Calculations on V_Si at an undissociated 60° perfect dislocation in Si (space group Fd-3m) (Burgers vector 1/2⟨110⟩, line along ⟨110⟩, glide plane (111), core structure: glide set, with a 5/7 ring and its core atoms paired along the line, one defect per 15.4 Å of line) with r2SCAN (remark: not checked against measurements) yield a transition level above the bulk valence band (+1/0, in the bulk) of 0.03 eV, a transition level above the bulk valence band (0/-1, in the bulk) of 0.56 eV and a transition level above the bulk valence band (-1/-2, in the bulk) of 0.70 eV.
Calculations on hydrogen interstitial at the C-core Lomer edge dislocation in SiC (space group F-43m) (Burgers vector 1/2⟨110⟩, line along ⟨110⟩, glide plane (001), core structure: 5/7 ring, one defect per 12.3 Å of line) with r2SCAN (remark: not checked against measurements; the crystal between the cell's cores is strongly sheared) yield a transition level above the bulk valence band (+1/0, at the core) of 1.18 eV, a transition level above the bulk valence band (0/-1, at the core) of 1.62 eV and a transition level above the bulk valence band (+1/-1, in the bulk) of 1.30 eV.